DFT results

crystal  symmetry  case  lab value  method  remark  result
Mg$_{2}$Ge$_{2}$P$_{3}$N  C2, No. 5  -  -  HSE  doubtful: it includes the strain energy of another functional's geometry  ΔE$_{f}$ -0.36 eV atom⁻¹
GaAl$_{3}$N$_{4}$  P3m1, No. 156  uniaxial strain ε = +2.4% along [0001]  -  GGA-PBEsol  -  softest optical mode frequency at q = 0 (negative if unstable) 127.8 cm^-1; lattice thermal conductivity at 300 K, averaged over x, y and z 135.8 W/m-K; phonon thermal conductivity perpendicular to the c-axis at 300 K 166.7 W/m-K; c-axis phonon thermal conductivity κ$_{ph}$ at T = 300 K 74.21 W/m-K; lattice thermal conductivity (κ$_{xx}$ + κ$_{yy}$ + κ$_{zz}$)/3 at 300 K with one isotope per element 140.5 W/m-K
BaMgSe$_{2}$  R3m, No. 160  -  -  HSE  -  computed minimum direct energy gap 2.744 eV
SrMoO4  Cmcm  -  SrMoO4 (scheelite, I41/a): refractive index = 1.94 (single crystal)  G0W0+BSE  -  electron–hole binding energy of the lowest direct excitonic state 2.116 eV; spectral position of the lowest-energy bright exciton 4.716 eV; n(589 nm) with excitonic effects 1.824